Relaxed structures from a DFT study of one triplet O2 molecule in amorphous SiOₓ with x = 1.75 (modelled as Si40O70)

They can include metastable forms, forms that only their symmetry keeps from distorting, and reference structures, such as a clean host or a free molecule. Many lattices were held, and may come from another functional. Learned potentials proposed many of the starting structures, and made any amorphous part.

A cell of the film with one added O2 (72 O and 40 Si atoms, net moment 2 μB), relaxed in r2SCAN+rVV10:
112
Lattice="11.7661 0.1182 -0.249 0.117 11.8672 0.2287 -0.248 0.2287 11.9931" pbc="T T T"
O 10.882 8.347 0.135
O 5.76 10.971 0.303
O 3.35 0.47 0.547
Si 9.457 7.818 0.705
O 8.236 1.384 0.943
O 0.267 5.375 0.985
O 4.912 8.166 0.981
O 4.711 4.282 1.081
Si 4.862 11.779 1.396
O 9.766 6.495 1.604
O 8.731 8.983 1.552
O 5.734 1.056 1.766
Si 11.183 5.804 2.073
Si 7.308 0.83 2.171
O 6.037 6.295 2.318
Si 5.555 4.755 2.353
O 2.276 2.75 2.477
O 6.876 3.85 2.486
Si 5.372 7.772 2.493
O 4.478 10.801 2.62
O 7.703 11.123 2.661
O 10.999 4.357 2.792
Si 7.966 9.541 2.866
O 6.563 8.747 3.046
O 2.081 7.214 3.422
O 11.508 8.787 3.431
O 7.609 1.632 3.546
O 1.902 3.168 3.566
O 4.614 4.564 3.656
O 10.434 1.903 3.85
Si 7.501 3.224 3.841
Si 0.482 7.188 3.764
Si 3.511 7.773 3.981
Si 10.444 3.523 4.067
O 8.954 9.293 4.131
O 8.886 3.932 4.182
Si 4.029 10.706 4.158
O 3.21 9.332 4.342
O 10.76 11.16 4.399
Si 10.516 9.566 4.483
O 3.055 11.924 4.576
Si 10.852 0.719 4.882
O 6.589 3.598 5.122
O 5.32 10.631 5.144
Si 5.041 4.084 5.157
O 0.268 6.746 5.337
O 3.953 7.005 5.342
O 0.644 0.935 5.364
O 4.209 2.73 5.443
Si 2.136 0.472 5.714
O 10.886 9.023 5.978
Si 11.221 4.084 6.18
O 10.064 0.742 6.324
O 1.005 4.418 6.458
Si 4.416 5.922 6.462
O 1.756 8.474 6.532
Si 0.28 7.803 6.58
Si 3.332 2.171 6.703
O 10.174 5.205 6.71
O 6.628 8.866 6.674
Si 5.561 10.088 6.655
O 2.103 11.057 6.913
O 8.019 6.573 7.101
O 11.148 2.867 7.266
O 4.167 9.509 7.282
Si 2.247 4.093 7.445
O 3.185 5.427 7.402
Si 2.55 9.59 7.384
O 5.457 6.632 7.471
O 6.116 11.352 7.493
Si 6.8 7.522 7.577
Si 10.202 1.626 7.711
O 4.329 1.507 7.813
Si 9.044 5.537 7.814
O 6.919 1.89 7.985
O 0.037 7.172 8.035
Si 5.729 0.804 8.167
O 8.295 4.181 8.326
Si 8.245 2.574 8.643
O 10.981 0.851 8.917
O 1.691 3.867 8.939
O 2.015 9.38 8.882
O 9.75 6.298 9.069
O 7.082 7.962 9.095
Si 11.171 7.074 9.272
O 5.635 0.313 9.698
O 2.383 1.67 10.224
O 10.946 10.385 10.216
O 8.165 2.347 10.275
Si 2.23 3.261 10.323
O 0.368 5.976 10.387
Si 2.468 9.41 10.421
O 3.786 8.516 10.538
Si 7.035 8.466 10.626
O 7.263 10.082 10.645
Si 11.093 11.956 10.582
O 3.667 3.958 10.66
Si 11.383 8.909 10.721
O 2.845 10.929 10.801
Si 6.612 11.493 11.118
Si 2.178 0.42 11.226
O 4.927 6.285 11.241
O 9.727 0.521 11.277
O 1.227 8.852 11.303
O 0.573 0.262 11.449
Si 8.225 1.136 11.389
O 8.234 7.72 11.444
Si 4.97 7.904 11.447
O 1.152 3.713 11.46
Si 3.883 5.16 11.724
Si 0.96 5.316 11.731
O 2.456 5.89 12.012

A cell of the film with one added O2 (72 O and 40 Si atoms, net moment 2 μB), relaxed in r2SCAN+rVV10:
112
Lattice="11.7661 0.1182 -0.249 0.117 11.8672 0.2287 -0.248 0.2287 11.9931" pbc="T T T"
O 2.573 5.638 0.076
O 10.791 8.325 0.205
O 5.637 10.94 0.351
O 3.234 0.445 0.608
Si 9.362 7.81 0.777
O 8.121 1.356 0.994
O 0.134 5.351 1.043
O 4.794 8.14 1.042
O 4.579 4.26 1.139
Si 4.748 11.75 1.45
O 8.635 8.985 1.609
O 9.66 6.5 1.699
O 5.621 1.029 1.812
Si 11.074 5.782 2.144
Si 7.193 0.806 2.224
Si 5.426 4.731 2.409
O 5.925 6.265 2.367
O 6.74 3.816 2.545
Si 5.265 7.745 2.551
O 4.372 10.772 2.676
O 7.585 11.101 2.722
O 10.899 4.334 2.87
Si 7.859 9.521 2.925
O 6.462 8.715 3.096
O 1.977 7.184 3.493
O 11.403 8.759 3.493
O 7.49 1.606 3.6
O 4.485 4.555 3.714
Si 0.377 7.16 3.831
O 10.297 1.88 3.915
Si 7.371 3.196 3.899
Si 3.407 7.746 4.047
Si 10.314 3.499 4.132
O 8.755 3.914 4.231
O 8.847 9.273 4.191
Si 3.932 10.675 4.216
O 3.103 9.307 4.401
O 10.662 11.134 4.449
Si 10.411 9.542 4.541
O 2.969 11.895 4.647
Si 10.75 0.694 4.93
O 6.452 3.558 5.178
Si 4.907 4.061 5.211
O 5.231 10.585 5.191
O 0.545 0.93 5.378
O 0.151 6.718 5.401
O 3.849 6.987 5.412
O 4.048 2.721 5.487
Si 2.022 0.444 5.766
O 10.775 9.001 6.037
Si 11.103 4.052 6.242
O 9.983 0.697 6.383
O 0.888 4.384 6.511
Si 4.296 5.894 6.529
Si 0.164 7.776 6.643
O 1.642 8.44 6.593
Si 5.452 10.056 6.71
Si 3.207 2.143 6.765
O 10.06 5.172 6.781
O 6.509 8.826 6.75
O 1.951 11.027 6.957
O 7.891 6.525 7.161
O 11.04 2.833 7.325
O 4.044 9.503 7.328
Si 2.427 9.57 7.434
Si 2.123 4.064 7.51
O 3.06 5.398 7.461
O 5.332 6.597 7.55
O 6.009 11.321 7.544
Si 6.68 7.48 7.649
Si 10.1 1.587 7.767
O 4.223 1.48 7.857
Si 8.926 5.503 7.88
O 6.808 1.862 8.017
O -0.083 7.149 8.098
Si 5.622 0.775 8.214
O 8.191 4.141 8.4
Si 8.137 2.528 8.686
O 1.906 9.361 8.937
O 10.869 0.824 8.986
O 1.56 3.844 9.002
O 9.624 6.281 9.129
O 6.978 7.909 9.167
Si 11.049 7.047 9.335
O 5.532 0.291 9.748
O 2.261 1.647 10.285
O 8.052 2.269 10.309
O 10.845 10.353 10.273
Si 2.103 3.238 10.384
O 0.237 5.938 10.446
Si 2.364 9.389 10.474
O 3.692 8.509 10.59
Si 10.983 11.923 10.647
O 3.54 3.936 10.717
Si 6.93 8.428 10.693
O 7.139 10.047 10.69
Si 11.282 8.879 10.783
O 2.732 10.909 10.857
Si 6.494 11.457 11.17
Si 2.063 0.396 11.288
O 9.616 0.472 11.348
O 4.794 6.263 11.297
Si 8.112 1.083 11.447
O 1.128 8.819 11.355
O 0.46 0.233 11.516
O 1.028 3.684 11.528
O 8.143 7.71 11.513
Si 4.859 7.878 11.508
O 7.543 4.808 11.744
O 8.745 4.603 11.843
Si 3.753 5.138 11.782
Si 0.83 5.287 11.793

A cell of the film with one added O2 (72 O and 40 Si atoms, net moment 2 μB), relaxed in r2SCAN+rVV10:
112
Lattice="11.5851 -0.0568 -0.227 -0.0569 11.7447 0.1426 -0.2268 0.1419 12.2614" pbc="T T T"
Si 4.264 2.942 -0.045
Si 6.392 4.807 0.014
O 3.617 4.371 0.389
Si 9.379 4.518 0.352
O 2.712 6.9 0.448
Si 2.46 8.491 0.376
O 10.242 5.852 0.634
O 7.339 7.961 0.568
Si 2.377 5.34 0.691
O 5.02 11.34 0.734
O 10.822 8.408 0.757
O 3.899 1.841 1.094
O 0.63 1.608 1.175
O 0.242 0.544 1.64
O 6.08 5.214 1.551
Si 10.466 7.114 1.635
O 9.034 3.78 1.742
Si 4.365 0.45 1.779
O 2.019 9.036 1.839
O 1.953 5.11 2.222
Si 7.579 7.835 2.166
O 9.123 7.415 2.476
O 3.046 11.358 2.528
Si 6.314 6.087 2.897
O 0.051 6.797 2.916
O 7.232 9.255 2.877
O 5.324 0.795 3.037
Si 2.757 9.842 3.019
Si 9.816 3.567 3.139
O 11.337 4.131 3.053
Si 0.808 5.41 3.304
O 4.186 9.091 3.278
O 9.934 1.963 3.383
O 4.85 6.498 3.524
O 7.164 5.341 4.058
Si 4.559 7.882 4.315
O 1.906 9.74 4.403
Si 7.001 9.43 4.471
Si 5.74 0.524 4.579
Si 8.454 4.561 4.726
Si 10.148 1.184 4.78
O 1.473 5.533 4.766
O 6.575 10.936 4.772
O 9.618 11.402 4.75
O 5.933 8.351 5.035
O 6.62 1.758 5.127
O 8.381 9.133 5.245
O 0.119 1.268 5.417
O 3.36 7.775 5.386
O 4.462 0.261 5.534
Si 7.765 2.662 5.834
Si 2.297 8.944 5.787
O 9.218 1.893 5.916
Si 9.243 10.329 5.893
O 1.776 3.231 6.054
Si 1.333 4.786 6.194
O 11.344 4.749 6.397
Si 9.864 5.454 6.446
Si 1.14 1.819 6.531
O 10.182 7.053 6.463
O 1.048 8.218 6.499
O 10.592 9.7 6.477
O 2.296 0.756 6.836
O 3.018 9.998 6.787
Si 11.158 8.265 6.926
O 8.381 11.065 7.044
Si 3.533 11.533 6.976
O 7.287 3.037 7.339
O 2.332 5.492 7.253
O 9.108 4.958 7.815
O 0.291 2.038 7.882
O 6.404 0.079 8.428
Si 7.6 10.816 8.421
Si 7.926 4.028 8.455
O 11.2 8.275 8.535
O 7.024 9.288 8.46
Si 3.031 5.508 8.713
O 4.432 6.334 8.745
Si 4.825 0.142 8.839
O 6.735 4.965 9.011
O 3.376 3.996 9.179
O 4.499 1.673 9.27
Si 0.503 2.468 9.409
O 0.418 4.077 9.524
O 8.761 7.608 9.533
O 8.527 3.064 9.6
Si 5.846 6.212 9.569
Si 7.214 8.155 9.644
O 8.67 11.054 9.607
O 1.955 6.161 9.751
Si 10.354 7.742 9.819
O 10.874 1.796 10.025
O 1.929 1.933 9.959
Si 3.417 2.611 10.024
O 10.904 6.24 10.103
O 4.514 10.976 10.319
Si 0.654 5.412 10.392
Si 9.535 2.418 10.675
O 5.467 5.891 11.141
Si 9.007 11.297 11.176
O 8.9 1.119 11.412
O 10.486 10.676 11.457
O 1.037 9.07 11.638
Si 11.003 9.13 11.552
O 9.947 3.61 11.688
Si 6.85 9.266 11.709
Si 4.785 10.35 11.813
O 0.963 5.055 11.937
O 7.745 5.053 11.938
O 7.929 10.462 12.039
O 5.643 3.411 12.134
O 3.593 9.307 12.125

A cell of the film with one added O2 (72 O and 40 Si atoms, net moment 2 μB), relaxed in r2SCAN+rVV10:
112
Lattice="11.5851 -0.0568 -0.227 -0.0569 11.7447 0.1426 -0.2268 0.1419 12.2614" pbc="T T T"
Si 6.388 4.802 -0.004
Si 9.373 4.513 0.346
O 3.617 4.368 0.377
O 2.7 6.894 0.43
Si 2.455 8.485 0.364
O 10.239 5.845 0.626
O 7.337 7.959 0.556
Si 2.372 5.333 0.677
O 10.82 8.401 0.748
O 5.009 11.335 0.723
O 3.894 1.839 1.085
O 6.072 5.21 1.532
Si 10.463 7.107 1.627
O 9.02 3.782 1.738
Si 4.356 0.446 1.77
O 2.022 9.026 1.831
O 1.948 5.104 2.209
Si 7.576 7.829 2.153
O 9.12 7.41 2.466
O 3.035 11.356 2.518
Si 6.307 6.082 2.877
O 0.048 6.793 2.909
O 7.228 9.246 2.871
O 5.321 0.785 3.027
O 11.329 4.129 3.041
Si 2.754 9.838 3.01
Si 9.81 3.561 3.131
Si 0.804 5.404 3.293
O 4.186 9.095 3.276
O 9.938 1.956 3.368
O 4.84 6.5 3.496
O 7.153 5.332 4.038
Si 4.553 7.875 4.303
O 4.32 3.631 4.416
O 1.898 9.733 4.391
Si 6.992 9.414 4.466
Si 5.735 0.515 4.569
Si 8.441 4.556 4.715
O 9.602 11.399 4.737
Si 10.146 1.177 4.766
O 1.473 5.519 4.754
O 6.546 10.912 4.771
O 5.932 8.325 5.026
O 6.642 1.729 5.114
O 8.373 9.127 5.241
O 0.116 1.245 5.408
O 3.353 7.767 5.373
O 4.454 0.281 5.528
O 4.631 4.075 5.514
Si 7.768 2.652 5.825
Si 2.293 8.94 5.775
O 9.228 1.898 5.904
Si 9.234 10.327 5.883
O 1.751 3.222 6.055
Si 1.317 4.78 6.186
O 11.328 4.75 6.379
Si 9.85 5.458 6.431
Si 1.126 1.806 6.528
O 10.174 7.056 6.45
O 1.044 8.221 6.492
O 10.585 9.702 6.466
O 2.288 0.751 6.838
O 3.023 9.997 6.766
Si 11.151 8.266 6.915
O 8.372 11.067 7.032
Si 3.53 11.534 6.967
O 2.315 5.488 7.244
O 7.29 3.021 7.332
O 9.095 4.962 7.801
O 0.272 2.023 7.876
O 6.402 0.073 8.428
Si 7.92 4.024 8.442
O 7.022 9.283 8.446
Si 7.597 10.812 8.411
O 11.191 8.273 8.525
Si 3.024 5.504 8.7
O 4.424 6.332 8.727
Si 4.821 0.138 8.831
O 6.722 4.957 8.991
O 3.373 3.994 9.165
O 4.494 1.67 9.258
Si 0.493 2.465 9.398
O 0.407 4.074 9.506
O 8.755 7.603 9.527
O 8.528 3.073 9.594
Si 5.839 6.207 9.55
Si 7.208 8.149 9.63
O 8.674 11.043 9.594
O 1.95 6.156 9.741
Si 10.349 7.74 9.811
O 1.923 1.934 9.944
O 10.87 1.794 10.025
Si 3.412 2.609 10.011
O 10.901 6.239 10.096
O 4.504 10.973 10.31
Si 0.648 5.406 10.38
Si 9.528 2.415 10.669
O 5.462 5.885 11.123
Si 9 11.293 11.164
O 8.882 1.115 11.393
Si 10.997 9.129 11.545
O 10.478 10.676 11.46
O 1.032 9.073 11.63
O 9.943 3.597 11.692
Si 6.842 9.261 11.696
Si 4.778 10.345 11.802
O 0.96 5.04 11.923
O 7.742 5.047 11.924
O 7.919 10.459 12.023
O 5.64 3.405 12.117
O 3.59 9.297 12.112
Si 4.033 3.08 12.205

A cell of the film with one added O2 (72 O and 40 Si atoms, net moment 2 μB), relaxed in r2SCAN+rVV10:
112
Lattice="11.5851 -0.0568 -0.227 -0.0569 11.7447 0.1426 -0.2268 0.1419 12.2614" pbc="T T T"
Si 4.269 2.947 -0.035
Si 6.396 4.811 0.018
O 3.622 4.375 0.4
Si 9.38 4.521 0.369
Si 2.464 8.494 0.386
O 2.711 6.902 0.456
O 10.247 5.853 0.648
O 7.344 7.966 0.577
Si 2.38 5.342 0.702
O 5.018 11.342 0.744
O 10.829 8.409 0.768
O 3.905 1.847 1.106
O 6.082 5.219 1.553
Si 10.471 7.116 1.648
Si 4.366 0.454 1.791
O 9.026 3.792 1.761
O 2.029 9.036 1.851
O 1.958 5.113 2.234
Si 7.584 7.838 2.174
O 9.128 7.418 2.486
O 3.044 11.366 2.538
Si 6.315 6.091 2.898
O 0.057 6.802 2.93
O 7.236 9.256 2.891
O 5.331 0.791 3.047
Si 2.762 9.848 3.03
O 11.336 4.138 3.061
Si 9.816 3.571 3.154
Si 0.812 5.413 3.316
O 4.194 9.105 3.297
O 9.945 1.966 3.391
O 4.848 6.509 3.516
O 7.16 5.341 4.061
Si 4.561 7.885 4.323
O 4.305 3.606 4.353
O 1.907 9.743 4.412
Si 7 9.424 4.486
Si 5.743 0.523 4.591
Si 8.448 4.565 4.738
Si 10.154 1.188 4.789
O 1.477 5.527 4.778
O 6.556 10.922 4.793
O 9.611 11.409 4.76
O 5.941 8.335 5.045
O 6.648 1.739 5.136
O 8.383 9.137 5.26
O 0.124 1.257 5.432
O 3.361 7.775 5.392
O 4.461 0.289 5.548
O 4.592 4.058 5.454
Si 7.774 2.662 5.848
Si 2.302 8.949 5.795
O 9.234 1.907 5.927
Si 9.243 10.336 5.904
O 1.759 3.231 6.078
Si 1.324 4.789 6.21
O 11.334 4.757 6.404
Si 9.857 5.466 6.454
O 10.182 7.064 6.469
O 1.052 8.229 6.511
O 10.593 9.711 6.488
Si 1.134 1.816 6.551
O 3.031 10.005 6.788
O 2.296 0.76 6.86
Si 11.159 8.274 6.935
Si 3.537 11.542 6.988
O 8.38 11.075 7.054
O 2.319 5.499 7.269
O 7.298 3.03 7.356
O 9.102 4.972 7.824
O 0.281 2.032 7.9
O 6.41 0.081 8.449
Si 7.605 10.82 8.432
Si 7.928 4.033 8.466
O 11.2 8.278 8.545
O 7.031 9.291 8.467
Si 3.031 5.514 8.724
O 4.43 6.342 8.751
Si 4.83 0.146 8.851
O 6.729 4.964 9.015
O 3.38 4.002 9.186
O 4.503 1.678 9.28
Si 0.502 2.473 9.423
O 0.417 4.082 9.532
O 8.764 7.611 9.548
O 8.538 3.083 9.617
Si 5.846 6.215 9.573
O 8.682 11.052 9.614
Si 7.216 8.158 9.651
O 1.959 6.165 9.767
Si 10.357 7.748 9.832
O 10.879 1.803 10.05
O 1.932 1.941 9.967
Si 3.42 2.618 10.033
O 10.908 6.247 10.118
O 4.512 10.982 10.331
Si 0.657 5.415 10.405
Si 9.536 2.423 10.693
O 5.471 5.896 11.146
Si 9.009 11.3 11.185
O 8.89 1.122 11.415
O 10.488 10.684 11.48
O 1.041 9.078 11.65
Si 11.007 9.137 11.565
O 9.951 3.603 11.718
Si 6.851 9.269 11.716
Si 4.787 10.353 11.823
O 0.967 5.053 11.949
O 7.75 5.055 11.944
O 7.929 10.465 12.044
O 5.648 3.415 12.139
O 3.598 9.305 12.133

A cell of the film with one added O2 (72 O and 40 Si atoms, net moment 2 μB), relaxed in r2SCAN+rVV10:
112
Lattice="11.5851 -0.0568 -0.227 -0.0569 11.7447 0.1426 -0.2268 0.1419 12.2614" pbc="T T T"
Si 4.266 2.944 -0.046
Si 6.398 4.803 0.021
O 3.623 4.373 0.392
Si 9.381 4.507 0.36
Si 2.468 8.488 0.373
O 2.713 6.897 0.45
O 10.249 5.838 0.635
O 7.333 7.95 0.56
Si 2.38 5.338 0.697
O 10.842 8.391 0.73
O 5.022 11.34 0.745
O 3.888 1.84 1.085
O 6.088 5.21 1.558
Si 10.477 7.109 1.623
Si 4.354 0.455 1.781
O 9.027 3.785 1.755
O 2.016 9.035 1.832
O 10.212 11.03 2.008
O 1.958 5.107 2.229
Si 7.588 7.832 2.156
O 11.387 11.322 2.192
O 9.135 7.425 2.459
O 3.032 11.364 2.523
Si 6.321 6.09 2.899
O 0.059 6.801 2.91
O 7.24 9.256 2.861
O 5.305 0.811 3.044
Si 2.749 9.846 3.011
Si 9.814 3.572 3.15
O 11.334 4.138 3.058
Si 0.81 5.413 3.307
O 4.182 9.1 3.271
O 9.934 1.968 3.397
O 4.857 6.51 3.521
O 7.164 5.349 4.068
Si 4.561 7.896 4.309
O 1.9 9.742 4.396
Si 7.01 9.44 4.454
Si 5.741 0.527 4.578
Si 8.449 4.561 4.736
O 6.593 10.951 4.741
Si 10.154 1.197 4.798
O 1.47 5.541 4.771
O 9.632 11.413 4.779
O 5.936 8.371 5.026
O 6.617 1.76 5.135
O 8.389 9.141 5.229
O 0.128 1.288 5.421
O 3.365 7.785 5.382
O 4.476 0.237 5.542
Si 7.761 2.664 5.844
Si 2.291 8.946 5.779
O 9.22 1.904 5.931
Si 9.24 10.332 5.903
O 1.784 3.245 6.068
Si 1.333 4.799 6.202
O 11.344 4.755 6.405
Si 1.15 1.831 6.536
Si 9.86 5.452 6.451
O 10.168 7.054 6.453
O 1.036 8.216 6.477
O 10.578 9.699 6.505
O 2.309 0.769 6.831
O 2.997 10 6.79
Si 11.153 8.256 6.92
O 8.358 11.065 7.04
Si 3.532 11.528 6.98
O 2.329 5.512 7.26
O 7.286 3.035 7.351
O 9.107 4.959 7.822
O 0.299 2.036 7.887
O 6.397 0.072 8.44
Si 7.589 10.809 8.421
Si 7.927 4.027 8.465
O 11.217 8.238 8.527
O 7.016 9.279 8.456
Si 3.029 5.513 8.72
Si 4.818 0.139 8.847
O 4.431 6.335 8.757
O 6.734 4.96 9.021
O 3.372 3.996 9.172
O 4.498 1.674 9.268
Si 0.507 2.465 9.414
O 0.421 4.072 9.53
O 8.765 7.609 9.527
O 8.533 3.066 9.611
Si 5.847 6.209 9.578
Si 7.215 8.15 9.642
O 8.668 11.041 9.599
O 1.954 6.159 9.763
Si 10.359 7.727 9.812
O 10.877 1.791 10.028
O 1.933 1.932 9.966
Si 3.419 2.615 10.023
O 10.897 6.224 10.113
O 4.506 10.981 10.332
Si 0.654 5.405 10.401
Si 9.537 2.407 10.682
O 5.471 5.888 11.15
Si 9.017 11.282 11.166
O 8.901 1.102 11.405
O 10.502 10.665 11.425
Si 11.021 9.12 11.528
O 1.057 9.068 11.621
O 9.95 3.586 11.71
Si 6.855 9.262 11.706
Si 4.791 10.352 11.822
O 0.965 5.048 11.946
O 7.751 5.043 11.939
O 7.95 10.441 12.036
O 5.647 3.407 12.14
O 3.609 9.298 12.136

A cell of the film with one added O2 (72 O and 40 Si atoms, net moment 2 μB), relaxed in r2SCAN+rVV10:
112
Lattice="11.5851 -0.0568 -0.227 -0.0569 11.7447 0.1426 -0.2268 0.1419 12.2614" pbc="T T T"
Si 6.439 4.813 -0.01
Si 9.417 4.518 0.34
O 3.663 4.354 0.385
O 2.73 6.875 0.412
Si 2.501 8.469 0.351
O 10.29 5.844 0.625
O 7.384 7.962 0.556
Si 2.411 5.315 0.668
O 10.873 8.398 0.743
O 5.048 11.307 0.703
O 3.956 1.819 1.062
O 6.132 5.237 1.519
Si 10.512 7.108 1.625
Si 4.401 0.421 1.748
O 9.055 3.788 1.73
O 2.079 9.004 1.822
O 1.98 5.094 2.199
Si 7.626 7.84 2.153
O 9.17 7.417 2.462
O 3.065 11.351 2.492
Si 6.356 6.097 2.874
O 0.093 6.789 2.912
O 7.282 9.259 2.871
O 5.37 0.736 3.008
O 11.363 4.123 3.037
Si 2.795 9.835 2.998
Si 9.842 3.559 3.123
Si 0.842 5.394 3.29
O 4.236 9.114 3.276
O 9.964 1.952 3.356
O 4.667 3.61 3.414
O 4.889 6.517 3.489
O 3.695 3.143 3.993
O 7.199 5.348 4.039
Si 4.602 7.89 4.298
O 1.936 9.729 4.377
Si 7.048 9.422 4.467
Si 5.772 0.501 4.56
Si 8.478 4.554 4.71
O 1.517 5.5 4.748
O 9.66 11.39 4.733
Si 10.177 1.178 4.756
O 6.623 10.925 4.782
O 5.978 8.341 5.025
O 6.637 1.749 5.105
O 8.428 9.122 5.238
O 0.146 1.272 5.4
O 3.397 7.768 5.36
O 4.487 0.24 5.505
Si 7.785 2.652 5.813
Si 2.327 8.932 5.761
O 9.24 1.886 5.886
Si 9.289 10.323 5.882
O 1.793 3.222 6.093
Si 1.363 4.78 6.19
O 11.373 4.757 6.38
Si 9.89 5.453 6.428
O 10.204 7.053 6.447
Si 1.159 1.801 6.531
O 1.078 8.199 6.468
O 10.637 9.697 6.471
O 2.323 0.74 6.816
O 3.042 9.985 6.766
Si 11.194 8.254 6.908
O 8.427 11.063 7.031
Si 3.561 11.519 6.953
O 2.368 5.497 7.236
O 7.322 3.02 7.325
O 9.137 4.952 7.796
O 0.305 1.989 7.884
Si 7.962 4.015 8.438
O 7.075 9.276 8.439
Si 7.642 10.808 8.403
O 11.249 8.253 8.518
O 6.382 11.806 8.55
Si 3.074 5.502 8.694
O 4.472 6.332 8.722
Si 4.859 0.127 8.814
O 6.767 4.949 8.993
O 4.538 1.658 9.249
O 3.425 3.99 9.153
Si 0.538 2.454 9.398
O 0.452 4.066 9.485
Si 5.887 6.204 9.544
O 8.81 7.594 9.516
O 8.575 3.061 9.584
Si 7.264 8.142 9.622
O 8.711 11.049 9.59
O 1.997 6.146 9.737
Si 10.402 7.729 9.805
O 1.973 1.934 9.942
O 10.921 1.792 10.038
Si 3.463 2.607 10.002
O 10.951 6.228 10.098
O 4.542 10.955 10.289
Si 0.696 5.391 10.37
Si 9.572 2.412 10.669
O 5.505 5.888 11.116
Si 9.042 11.291 11.161
O 8.927 1.112 11.395
Si 11.044 9.125 11.538
O 10.519 10.669 11.451
O 1.079 9.074 11.622
O 9.983 3.598 11.688
Si 6.892 9.254 11.685
Si 4.82 10.323 11.778
O 1.01 5.007 11.908
O 7.792 5.06 11.911
O 7.96 10.458 12.019
O 5.695 3.413 12.119
O 3.639 9.267 12.09
Si 4.091 3.075 12.196

A cell of the film with one added O2 (72 O and 40 Si atoms, net moment 2 μB), relaxed in r2SCAN+rVV10:
112
Lattice="11.5851 -0.0568 -0.227 -0.0569 11.7447 0.1426 -0.2268 0.1419 12.2614" pbc="T T T"
Si 4.232 2.972 -0.032
Si 6.362 4.832 0.034
O 3.59 4.401 0.405
Si 9.356 4.553 0.374
Si 2.435 8.52 0.402
O 2.703 6.932 0.458
O 10.221 5.891 0.633
O 7.321 7.982 0.568
Si 2.356 5.377 0.709
O 10.788 8.45 0.77
O 4.999 11.369 0.8
O 3.844 1.867 1.095
O 7.545 1.33 1.54
O 6.042 5.24 1.569
Si 10.439 7.149 1.642
Si 4.297 0.488 1.812
O 9.019 3.849 1.781
O 1.979 9.042 1.869
O 8.082 0.318 1.971
O 1.938 5.158 2.244
Si 7.551 7.853 2.167
O 9.094 7.436 2.484
O 2.97 11.385 2.528
Si 6.28 6.117 2.912
O 0.028 6.844 2.923
O 7.195 9.274 2.869
Si 2.708 9.87 3.038
O 5.201 0.858 3.101
O 11.323 4.186 3.082
Si 9.805 3.621 3.173
Si 0.792 5.465 3.324
O 4.147 9.137 3.3
O 9.945 2.018 3.408
O 4.82 6.544 3.543
O 7.129 5.373 4.076
Si 4.527 7.928 4.335
O 1.866 9.775 4.428
Si 6.97 9.471 4.462
Si 5.697 0.562 4.611
Si 8.421 4.599 4.748
O 6.545 10.982 4.734
Si 10.138 1.226 4.799
O 1.453 5.592 4.787
O 9.599 11.447 4.76
O 5.905 8.401 5.046
O 6.598 1.789 5.143
O 8.355 9.18 5.229
O 0.107 1.292 5.446
O 3.334 7.823 5.414
O 4.461 0.274 5.607
Si 2.259 8.983 5.812
O 9.2 1.932 5.931
Si 7.743 2.693 5.851
Si 9.207 10.373 5.894
O 1.743 3.279 6.067
Si 1.303 4.836 6.211
O 11.313 4.803 6.41
Si 9.829 5.499 6.461
O 10.135 7.1 6.475
O 1.005 8.255 6.514
O 10.545 9.745 6.501
Si 1.121 1.865 6.554
O 2.962 10.038 6.824
O 2.285 0.814 6.873
Si 11.115 8.307 6.941
O 8.318 11.104 7.031
Si 3.501 11.563 7.03
O 2.3 5.538 7.274
O 7.27 3.064 7.359
O 9.077 5.003 7.831
O 0.263 2.088 7.898
Si 7.572 10.837 8.424
O 6.379 0.094 8.476
Si 7.902 4.065 8.47
O 7.001 9.306 8.459
O 11.161 8.309 8.55
Si 3.003 5.548 8.732
O 4.405 6.372 8.763
Si 4.8 0.174 8.886
O 6.702 4.991 9.024
O 3.351 4.035 9.189
O 4.486 1.716 9.287
Si 0.483 2.51 9.425
O 0.4 4.117 9.545
O 8.515 3.115 9.618
Si 5.818 6.239 9.586
O 8.729 7.639 9.566
O 8.673 11.062 9.586
Si 7.179 8.182 9.654
O 1.933 6.202 9.775
Si 10.323 7.775 9.839
O 10.86 1.838 10.047
O 1.911 1.968 9.965
Si 3.396 2.651 10.035
O 10.877 6.274 10.117
Si 0.631 5.453 10.414
O 4.483 11.034 10.38
Si 9.513 2.45 10.689
O 5.442 5.916 11.158
Si 8.994 11.316 11.156
O 8.868 1.136 11.385
O 10.474 10.712 11.462
Si 10.982 9.163 11.566
O 9.917 3.621 11.73
O 1.016 9.096 11.658
Si 6.817 9.294 11.717
Si 4.762 10.392 11.866
O 0.936 5.097 11.96
O 7.717 5.073 11.962
O 7.914 10.479 12.015
O 5.612 3.436 12.153
O 3.567 9.35 12.17
